crystal; symmetry; system; functional; remark; result
Y/P co-doped tetragonal Hf₀.₅Zr₀.₅O₂ (P42/nmc) with 3.12% Y and 3.12% P on the cation sites; -; zero pressure, one Hf₁₅Zr₁₅YPO₆₄ SQS; HSE06 hybrid DFT; "the same calculation in r2SCAN+rVV10 missed its lab check; linear only in small fields; functionals disagree widely"; "orientationally averaged static dielectric constant, clamped cell 77.9; lowest principal clamped static permittivity ε^S 23.6; intermediate principal component of the static permittivity tensor (clamped) 54.6; largest principal static dielectric constant at fixed strain 155.5"
Si(100)-(2×1):H (one H per dimer atom); -; reaction Si-H* + AlCl3 → Si-Cl* + AlHCl2 (ligand's swap with surface hydrogen), cell area 1.18 nm²; HSE06-D3(BJ)//r2SCAN+rVV10 with a ωB97M-V cluster correction; not checked against measurements; "E(pre-reaction complex) − E(surface) − E(gas-phase reactant) -0.83 eV; reaction energy from separated reactants to separated products 0.51 eV; reaction energy ΔEr before product desorption, referenced to the separated reactants -0.45 eV; desorption energy E_des of the gaseous product 0.96 eV"
initially bare diamond(100), with symmetric dimers (2×1), after adsorbing 11.9 HF per nm²; -; reaction HF(g) → HF(surface, split or whole), 1.01 nm² cell; HSE06//r2SCAN+rVV10; "r2SCAN+rVV10 missed its lab check on metals; r2SCAN+rVV10's magnetism here may be an artefact"; "average ΔE of reaction over the coverage range from zero to the present coverage -2.19 eV; mean reaction energy between 7.9 nm⁻² and this coverage -0.25 eV"
bare a-HfO₂ surface; -; reacted H2O (split into OH (on Hf) and H (on O)), at a coverage of 0.84/nm²; r2SCAN on r2SCAN+rVV10 geometries; "one small patch, and a learned potential made the glass; other products may be lower"; adsorbate-induced vacuum level shift relative to the adsorbate-free surface -0.25 eV
a-GaZnO (Ga:Zn = 2:1); -; Zn atom (bonded to 4 O at 1.96 to 2.16 Å), sample 4, generated by quenching, no defect introduced; LAK on r2SCAN geometries; "such values missed their lab check; a learned potential made the glass; the sign means little, as η is near 1"; C_Q (e²qQ/h) of ⁶⁷Zn 17.5 MHz
clean β-Si₃N₄(10-10) surface; -; C atom (bonded to 2 H, C and S) of intact adsorbed EtSH, at a coverage of 0.76/nm²; PBEsol ΔSCF on r2SCAN+rVV10 geometries; "not checked against measurements; less sure, as electrons probably drifted into a level that the hole pulls down"; ΔEB(C 1s) vs. C bonded to 2 H, C and S in the free CH3CH2SH molecule 0.54 eV
adsorbed Ni(CH₂CHCH₂)₂ on NiSi(111) (mixed Ni/Si termination, Ni precoverage 7.8 nm⁻²); -; supercell area of 1.16 nm²; rev-vdW-DF2; an adsorbed state may be short-lived; "shortest Ni-Si distance (adsorbate Ni, surface Si) 2.21 Å; d_min(Ni_ads-Ni_surf) 2.49 Å; shortest C-Ni distance (adsorbate C, surface Ni) 1.98 Å; longest Ni–C bond in the adsorbed species 2.23 Å; d(C–C) in the adsorbate 1.44 Å"
S vacancy with added N near the interface of amorphous SiO₂ on monolayer MoS₂; -; within 1L MoS₂, 1.5 Å away from interface no. 1; HSE06+D3(BJ); "one site in one model; shallow levels aren't counted"; "stable charge q (EF at the ML MoS₂ VBM) 1 e; net charge of the most stable defect state when the Fermi level is aligned with the CBM of the MoS₂ monolayer -1 e"
amorphous In-Ga-Zn oxide (In:Ga:Zn = 3:1:1); -; "O atom (bonded to 3 In; to 3 In and 1 Ga without the defect; 1.97 Å from the defect) at an O vacancy (charge +2; the missing O was bonded to 2 In and 1 Ga; nearest metals Ga at 2.1 Å, In at 2.2 Å, In at 2.3 Å, In at 3.2 Å and Zn at 3.3 Å)"; LAK on r2SCAN geometries; "such values missed their lab check; a learned potential made the glass; includes a lasting rearrangement of the glass"; ¹⁷O quadrupole coupling C_Q (eQV_zz/h) 4.49 MHz
α-cristobalite SiO₂(101) with a single-silanol surface concentration of 4.9 × 10¹⁴ cm⁻²; -; "reaction O-Ti(OtBu)3* + H2O → O-Ti(OH)(OtBu)2* + tBuOH (co-reactant's ligand exchange; following O-H* + Ti(OtBu)4 → O-Ti(OtBu)3* + tBuOH; the grafted Ti is bonded to one O of the surface), cell area 1.63 nm²"; r2SCAN+rVV10; not checked against measurements; "E(pre-reaction complex) − E(surface) − E(gas-phase reactant) -0.77 eV; reaction energy from separated reactants to separated products 0.25 eV; energy of reaction ΔEr at the most favourable site studied (reactants and products both separated) 0.19 eV; reaction energy ΔEr before product desorption, referenced to the separated reactants -0.44 eV; desorption energy E_des of the gaseous product 0.68 eV"
transition state of the gas-phase abstraction Ta((CH3)3CN)(N(CH3)2)3 + OH → Ta(CH3C(CH2)(CH3)N)(N(CH3)2)3 + H2O; -; on the doublet potential energy surface; ωB97X-D3(BJ); -; "absolute value of the imaginary frequency 1005 cm^-1; sum of Hirshfeld charges on the atoms of the first reactant 0.13 e; fragment spin population of reactant 1 0.40"
cubic RuTi intermetallic; Pm-3m, No. 221; O bound to the Ti vacancy, O with 1 Ru and 4 Ti neighbors, one Ru having left its site to become an antisite on the Ti sublattice, including vacancy formation, O and Ti chemical potentials from gaseous O₂ and pure Ti; r2SCAN+rVV10 on rescaled r2SCAN geometries; not checked against measurements; "dissolution energy neglecting zero-point vibrations 1.04 eV; solution energy E_sol with r²SCAN ZPE 1.08 eV"